Calculated properties

HSE06 on r2SCAN geometries gives an O atom (bonded to 3 In and 1 Ga; 2.53 Å from the defect) at interstitial H (charge +1; as a hydroxyl; nearest metals In at 2.3 Å, In at 2.6 Å, In at 2.7 Å, In at 2.7 Å and Ga at 3.0 Å) in In-Ga-O in the amorphous phase (In:Ga at. ratio 2:1) (remark: such values missed their lab check; a learned potential made the glass) a ¹⁷O quadrupolar coupling constant C_Q of -2.14 MHz.